First-principles data

Formula	Symmetry	Case	Functional	Remark	Result
hexagonal YIr5	P6/mmm, hexagonal	-	r²SCAN	-	heat of formation -0.30 eV per atom
spinel trihafnium tetranitride	-	-	r2SCANh	-	heat of formation -1.88 eV per atom
trigonal RbHf5N6	P-3m1, trigonal	-	r²SCAN	-	heat of formation -1.71 eV per atom
monoclinic ordered Na0.5Li0.5NbTe2 (001) surface	C2/m, monoclinic	-	r2SCAN+rVV10	-	surface energy per unit area 0.51 J m-2
triclinic Ca7Cu16CoO32	P1, triclinic	-	r2SCAN+U	the magnetic order is undecided	largest atom-resolved magnetic moment 2.68 μB; saturation magnetic polarisation Js 0.06 T; energy change from FM to the most stable non-FM ordering 0.0 meV per magnetic atom
rhombohedral CaPbAlTaO6	R3, rhombohedral	substitutional nitrogen on the oxygen site	r2SCAN, against HSE06's band edges	-	EA − EV 1.12 eV; depth of the deepest energy level introduced by nitrogen 1.12 eV
MgAl2Se4	R-3m	-	r2SCAN+rVV10	-	calculated band gap 1.74 eV
hexagonal BaNb3O6	P6322, hexagonal	-	r²SCAN	-	modulus of elasticity in shear 66 GPa; E 169 GPa
hexagonal CaY3CuAu3Si4 (0001) surface	P63/mmc, hexagonal	-	GGA-PBEsol	-	surface energy per unit area 1.54 J m-2
orthorhombic MgIn8	Immm, orthorhombic	-	r2SCAN+rVV10	-	compression modulus 47 GPa
Hf8Zr7SbO32	Cmm2	-	r²SCAN	-	average volume per atom 11.3 Å^3/atom
orthorhombic La3AlO6 (110) surface	Cmc21, orthorhombic	-	r²SCAN	-	ionisation energy 4.77 eV